wurtzite aluminum nitride, $\mathrm{Ge_{Al}}$-$\mathrm{Li_{Al}}$ pair, charge 0, spin 1/2, about Cs symmetry, nucleus: Al with 4 N at 1.89 to 1.90 Å, 2.82 Å from the atom with the most spin
functional: PBEsol on HSE06 geometries
remark: the isotropic part lacks core polarization
²⁷Al isotropic hyperfine coupling constant: 7.00 MHz
²⁷Al dipolar hyperfine coupling b (A$_{∥}$ = a$_{iso}$ + 2b): 0.44 MHz

alpha-alumina [R$\bar{3}$c, No. 167], $\mathrm{La_{Al}}$-$\mathrm{Va_{O}}$ pair, charge +1, spin 1/2, about C1 symmetry, nucleus: Al with 5 O at 1.74 to 1.98 Å, 3.86 Å from the atom with the most spin
functional: PBEsol on HSE06 geometries
remark: the isotropic part lacks core polarization
²⁷Al isotropic hyperfine coupling constant: 34.3 MHz
²⁷Al dipolar hyperfine coupling b (A$_{∥}$ = a$_{iso}$ + 2b): 4.29 MHz